DFT results

At the PBEsol on HSE06 geometries level, As_N in wurtzite aluminum nitride (charge +1, spin 1/2, about C3v symmetry, nucleus: Al with 4 N at 1.86 to 1.93 Å, 4.77 Å from the atom with the most spin, mean of 3 alike) (remark: the sign means little, as η is near 1) shows an e²qQ/h of ²⁷Al of -5.73 MHz.
At the r2SCAN on HSE06 geometries level, N_O in sapphire (aluminium oxide) (charge +2, spin 1/2, about C1 symmetry, nucleus: Al with 6 O at 1.84 to 2.04 Å, 2.88 Å from the atom with the most spin) shows an e²qQ/h of ²⁷Al of 5.91 MHz and a spin density integrated over the atom's Voronoi cell of 0.008 electrons.